Simulation summary

Ag₇Pd₅ in C2/m, monoclinic, (100) slab, 6.4 Å thick | WC (remark: doubtful: it includes the strain energy of another functional's geometry) | specific surface energy: 1.47 J/m²
CoCu₄Si₂S₇ in C2, monoclinic | DFT-HSE06 (remark: not the ground state) | net spin moment: 0.21 μ_B/atom